First-principles data

crystal, symmetry, system, method, remark, result, measured
Cu3AsSe2S2, C2, -, DFT-HSE06, -, net moment 0.0 μB/atom, -
double perovskite Sr2NdSbO6, -, -, DFT-HSE06, 4f levels left out, calculated least direct gap 5.71 eV; calculated band gap with spin-orbit coupling 5.53 eV, -
Sr2Zr3O8 (strontium zirconium oxide), C2/m, -, DFT-r2SCAN, -, shear modulus 49 GPa; Young's modulus 129 GPa, -
Ag2CuAsS4, I-42m, -, "the study of doping limits (r2SCAN, against HSE06's band edges)", -, n-type doping limit below the conduction-band bottom 0.21 eV, -
Sr6CrTi5IrV11O48, P1, -, DFT-r2SCAN, -, volume 14 Å³/atom, -
ZnS (zinc sulfide), Pa-3, -, DFT-r2SCAN, -, density 4.46 g/cm³; energy above competing phases 151 meV/atom; cohesive energy 3.04 eV/atom, "ZnS (wurtzite, P63mc): density 4.09 g/cm³ (natural mineral); ZnS (zinc blende, F-43m): cohesive energy 609 kJ/mol"
Ac5OsS4 (actinium osmium sulfide), C2/m, -, DFT-r2SCAN, -, net moment 0.0 μB/atom, -
K2OsF6 (potassium osmium fluoride), P-3m1, -, DFT-r2SCAN, -, density 4.79 g/cm³; energy above competing phases -26 meV/atom; cohesive energy 4.20 eV/atom, -
Sr2(AsO4)Cl, Pbcm, carriers: electrons, DFT-HSE06, -, "electron mass in HSE06, in the lightest direction 0.45 mₑ; electron mass in HSE06, in the heaviest direction 0.47 mₑ; assured density-of-states mass of the electrons in HSE06 0.45 mₑ; complexity factor of the electrons in HSE06 1; assured complexity factor of the electrons in HSE06 1; least vertical distance from the electrons' band to the next, near its edge, in HSE06 1.08 eV", -
BaNb2O4 (barium niobium oxide), P212121, -, DFT-r2SCAN, -, density 6.42 g/cm³; energy above competing phases 44 meV/atom; cohesive energy 6.60 eV/atom, -
Hf16Ta4TlC16Sb8, P-3m1, -, r2SCAN+rVV10, -, bulk modulus 76 GPa, -
Mg3Ta2Mo2Si2N10, P-3m1, -, DFT-r2SCAN, -, volume 10 Å³/atom, -
SrSO4, Cmcm, -, DFT-r2SCAN, -, bulk modulus 58 GPa, "SrSO4 (celestite, Pnma): bulk modulus 81.9 GPa (isotropic polycrystal average)"
Al2Te2O9, R-3c, -, DD-RSH-CAM with spin-orbit coupling, -, calculated excess of the least direct gap over the band gap by DD-RSH-CAM 0.00 eV, -
Sr2CeZrO6 (strontium cerium zirconium oxide), P21/c, -, DFT-r2SCAN, -, bulk modulus 139 GPa, -
Ta7V7MoO37(TeO3), Cm, -, r2SCANh, -, net moment 0.0 μB/atom, -
BaSb2O4, C2, -, r2SCANh, -, energy of formation -1.9 eV/atom, -
CaCu3O4, Pm-3n, -, DFT-r2SCAN, -, largest atomic moment 0.52 μB; magnetisation 0.00 T; lead of parallel spins over the best other order -52 meV per magnetic atom, -
SrSmGaO4 (strontium samarium gallium oxide), Pna21, -, rev-vdW-DF2, -, energy of formation -2.9 eV/atom, -
CaY2ScAl3HfO12, Ibca, -, DFT-r2SCAN, -, energy of formation -3.6 eV/atom, -
Ni2RuSi3 (nickel ruthenium silicide), Pmm2, -, DFT-r2SCAN, -, density 7.15 g/cm³; cohesive energy 5.37 eV/atom; states at Fermi level 0.179 per eV per atom, -
CaMnO2 (calcium manganese oxide), R-3m, -, r2SCAN+U, -, net moment 0.0 μB/atom, -
YCr4C4, I4/m, (100) surface, DFT-r2SCAN, "on (100), N next to Cr and Y, H to C", energy of NH3's fragments side by side in r2SCAN -2.07 eV, -
α-B2O3, -, -, G0W0 from r2SCAN, -, least direct gap by G0W0 from r2SCAN 10.56 eV; excess of the least direct gap over the band gap by G0W0 from r2SCAN 0.27 eV, -